Computed values

r2SCAN+D3(BJ)-ATM gives a neutral V_Re center in cubic Rb2ReCl6 [Fm-3m] (supercell of 36 atoms) (remark: not the ground state) a net spin moment of the cell of 5 μB and a largest spin moment on one atom of 1.544 μB.

PBEsol predicts that a (100) film of BaAgSb (thickness: approx. 7 Å, indexing: ordered cell, substitution: Cu for outermost Ag) has a mean distance to the nearest neighbour of 2.896 Å, a height between the outermost atoms of 5.086 Å and a distance from a replaced site to the nearest atom of the rest of the film of 2.567 Å.

v2-sregTM predicts that the (110) facet of tetragonal TiVC [I-42d] (t_film = 7.3 Å) has a calculated band gap of 0.00 eV.

PBEsol gives the (100) surface of Ni3Cu4 [C2/m] (12.3 Å film) a density of states within about 0.2 eV of the Fermi level of 0.938 states/eV per atom.

optB86b-vdW+U predicts that orthorhombic CuSiO3 [Pmma] (remark: not the ground state) has a largest spin moment on one atom of 0.765 μB.

HSE12s gives the (110) facet of tetragonal TaMoN [P4/nmm] (t_film = 10.8 Å) (remark: doubtful: it includes the strain energy of another functional's geometry) a surface energy of 2.68 J/m2.

HSE06 gives a Cu_Zn center in pyrite-type ZnO2 (substituted fraction x = 1/16) a calculated gap between filled and empty levels of 2.534 eV, a net spin moment of the cell of 1 μB and a largest spin moment on one atom of 0.760 μB.

r2SCAN gives orthorhombic Sc8In2AlGa [Imm2] an energy of formation of -0.47 eV/atom.